DFT results

When Au6Pd(0001) (R-3m, rhombohedral) is calculated with DFT (r2SCAN), the work function Φ is 4.9 eV.

When MoW(211) (Fd-3m, cubic) is calculated with DFT (r2SCAN), the work function Φ is 4.2 eV.

We ran r²SCAN+rVV10 on the (111) surface of HfPd5 (Cmmm) and found that its work function Φ is 4.5 eV.

When In2BiTe3(105) (Immm, orthorhombic) is calculated with DFT (r2SCAN), the work function Φ is 4.4 eV.

When the (201) surface of Zr6AuIn (Pm-3) is calculated with DFT (r2SCAN), the work function Φ is 3.7 eV.

We ran DFT (r2SCAN) on Ga3IrTi2(10-10) (P6_3/mmc, hexagonal) and found that its work function Φ is 3.9 eV.

When CoZrP(101) (Pnma, orthorhombic) (spin polarization neglected) is calculated with DFT-PBEsol, the work function Φ is 3.4 eV.

We ran DFT-PBEsol on the (10-10) surface of Er3CuAl3Ge2 (P-62m) and found that its work function Φ is 3.1 eV.